DFT results

Compound	Space group	Functional	Result
As2S	Cmcm	r²SCAN+rVV10	cell volume per atom 25.5 Å³ per atom
barium orthotitanate	Fmm2, no. 42	r²SCAN	bulk modulus B 95 GPa
Hf3TaWReB4	Pm, no. 6	r²SCAN	cell volume per atom 12.8 Å³ per atom
LiPdCrO4	P4122	r²SCAN+U	bulk modulus B 130 GPa